{"compound": "Ag2CuSbSe4", "space_group": "I-42m", "system": "electrons", "method": "r2SCAN + SOC", "remark": "The undoped crystal's own electrons and holes change the coefficient by 10 μV/K or more up to 10²⁰ per cm³ at 300 K, up to 10²⁰ at 600 K and up to 10²¹ at 900 K, and the second set's often at heavier doping and lower temperature too. Those values, of which some even have their sign reversed, hang on the overlap, and on giving electrons and holes the same relaxation time. r2SCAN can close a real gap", "Seebeck coefficient α for a doping density of 1e+18/cm³ at 600 K [uV/K]": 15, "Seebeck coefficient α for a doping density of 1e+19/cm³ at 600 K [uV/K]": 14, "Seebeck coefficient α for a doping density of 1e+20/cm³ at 600 K [uV/K]": 1, "Seebeck coefficient α for a doping density of 1e+21/cm³ at 600 K [uV/K]": -60}
{"compound": "Ga2AlAsTe3", "space_group": "Cm", "system": "p-type transport", "method": "HSE06 + SOC", "Seebeck coefficient α for a doping density of 1e+18/cm³ at 600 K [uV/K]": 574, "Seebeck coefficient α for a doping density of 1e+19/cm³ at 600 K [uV/K]": 380, "Seebeck coefficient α for a doping density of 1e+20/cm³ at 600 K [uV/K]": 195, "Seebeck coefficient α for a doping density of 1e+21/cm³ at 600 K [uV/K]": 48}
{"compound": "BaSrYNbO6", "space_group": "P-1", "system": "electron transport", "method": "HSE06 + SOC", "Seebeck coefficient α for a doping density of 1e+18/cm³ at 600 K [uV/K]": -710, "Seebeck coefficient α for a doping density of 1e+19/cm³ at 600 K [uV/K]": -512, "Seebeck coefficient α for a doping density of 1e+20/cm³ at 600 K [uV/K]": -317, "Seebeck coefficient α for a doping density of 1e+21/cm³ at 600 K [uV/K]": -139}
{"compound": "ordered Hf0.5Zr0.5O2", "space_group": "P4/nbm", "system": "p-type transport", "method": "HSE06 + SOC", "Seebeck coefficient α for a doping density of 1e+18/cm³ at 600 K [uV/K]": 885, "Seebeck coefficient α for a doping density of 1e+19/cm³ at 600 K [uV/K]": 687, "Seebeck coefficient α for a doping density of 1e+20/cm³ at 600 K [uV/K]": 489, "Seebeck coefficient α for a doping density of 1e+21/cm³ at 600 K [uV/K]": 292}
{"compound": "CaMg3O4", "space_group": "Cmmm", "system": "electron transport", "method": "r2SCAN + SOC", "Seebeck coefficient α for a doping density of 1e+18/cm³ at 600 K [uV/K]": -454, "Seebeck coefficient α for a doping density of 1e+19/cm³ at 600 K [uV/K]": -260, "Seebeck coefficient α for a doping density of 1e+20/cm³ at 600 K [uV/K]": -98}
{"compound": "BaSnSi2O6", "space_group": "Cmcm", "system": "holes", "method": "HSE06 + SOC", "remark": "The holes are so heavy that they may hop rather than move in bands, which the calculation assumes", "Seebeck coefficient α for a doping density of 1e+18/cm³ at 600 K [uV/K]": 793, "Seebeck coefficient α for a doping density of 1e+19/cm³ at 600 K [uV/K]": 595, "Seebeck coefficient α for a doping density of 1e+20/cm³ at 600 K [uV/K]": 396, "Seebeck coefficient α for a doping density of 1e+21/cm³ at 600 K [uV/K]": 198}
{"compound": "SrAlB3O7", "space_group": "Cmme", "system": "electron transport", "method": "r2SCAN + SOC", "Seebeck coefficient α for a doping density of 1e+18/cm³ at 600 K [uV/K]": -561, "Seebeck coefficient α for a doping density of 1e+19/cm³ at 600 K [uV/K]": -365, "Seebeck coefficient α for a doping density of 1e+20/cm³ at 600 K [uV/K]": -182, "Seebeck coefficient α for a doping density of 1e+21/cm³ at 600 K [uV/K]": -64}
{"compound": "Ca4Al2Si2O11", "space_group": "C2", "system": "electron transport", "method": "HSE06 + SOC", "Seebeck coefficient α for a doping density of 1e+18/cm³ at 600 K [uV/K]": -487, "Seebeck coefficient α for a doping density of 1e+19/cm³ at 600 K [uV/K]": -292, "Seebeck coefficient α for a doping density of 1e+20/cm³ at 600 K [uV/K]": -122}
{"compound": "tetragonal potassium hexachlorostannate", "system": "p-type transport", "method": "HSE06 + SOC", "Seebeck coefficient α for a doping density of 1e+18/cm³ at 600 K [uV/K]": 789, "Seebeck coefficient α for a doping density of 1e+19/cm³ at 600 K [uV/K]": 591, "Seebeck coefficient α for a doping density of 1e+20/cm³ at 600 K [uV/K]": 394, "Seebeck coefficient α for a doping density of 1e+21/cm³ at 600 K [uV/K]": 203}
{"compound": "zircon-type scandium vanadate", "system": "electron transport", "method": "r2SCAN + SOC", "Seebeck coefficient α for a doping density of 1e+18/cm³ at 600 K [uV/K]": -601, "Seebeck coefficient α for a doping density of 1e+19/cm³ at 600 K [uV/K]": -403, "Seebeck coefficient α for a doping density of 1e+20/cm³ at 600 K [uV/K]": -213, "Seebeck coefficient α for a doping density of 1e+21/cm³ at 600 K [uV/K]": -70}
{"compound": "LaGaTiO5", "space_group": "C2/c", "system": "holes", "method": "HSE06 + SOC", "Seebeck coefficient α for a doping density of 1e+18/cm³ at 600 K [uV/K]": 781, "Seebeck coefficient α for a doping density of 1e+19/cm³ at 600 K [uV/K]": 583, "Seebeck coefficient α for a doping density of 1e+20/cm³ at 600 K [uV/K]": 385, "Seebeck coefficient α for a doping density of 1e+21/cm³ at 600 K [uV/K]": 194}
{"compound": "CaZnSi3O8", "space_group": "P-1", "system": "electron transport", "method": "HSE06 + SOC", "Seebeck coefficient α for a doping density of 1e+18/cm³ at 600 K [uV/K]": -491, "Seebeck coefficient α for a doping density of 1e+19/cm³ at 600 K [uV/K]": -296, "Seebeck coefficient α for a doping density of 1e+20/cm³ at 600 K [uV/K]": -122}